Simulation summary

crystal & space group & case & theory & density of states within about 0.4 eV of the Fermi level [states/eV per atom] \\
\hline
monoclinic Hf3Zr2C2N3 & C2/m, monoclinic & Sn-for-Zr substitution (SnZr), 1 out of 6 & optB88-vdW & 0.244 \\
tetragonal La2Au3Zn4Ga & P-4m2, tetragonal & - & HSE06 & 0.515 \\